Simulation summary

Q: What does HSE06 give for a Si vacancy near the interface of SiO2 on Si0.75Ge0.25(110) strained to Si (6.5 Å into the Si0.75Ge0.25 from interface 2, at a site bonded to 2 Ge + 2 Si) (remark: one site in one model; this method missed its lab check)?
A: The energy of the 0/-1 transition level relative to the valence-band edge of Si0.75Ge0.25 is 0.60 eV, the Ec − E(0/-1), Si0.75Ge0.25 is 0.30 eV, the (0/-1) charge transition level above the VBM of amorphous SiO2 is 4.45 eV and the depth of the (0/-1) defect level below the conduction band edge of amorphous SiO2 is 3.02 eV.